Calculated properties

Within DFT-r2SCAN, interstitial fluorine at the coincidence interface of MoSi₂(110) (tetragonal) with Ru(0001) (most stable site, 1 solute atom per 1.24 nm² of interface area, commensurate at 7:19 surface cells, rotation 4.2°, ε(Ru) = 1.6% and 1.3%) (remark: an idealized interface, with no sites tried inside the Ru) is found to have a shortest F-Si distance from the solute of 1.71 Å, a shortest F-Mo distance from the solute of 2.09 Å, a Bader charge of the F solute of -0.97 e and a Voronoi volume of the F solute of 11.2 Å³.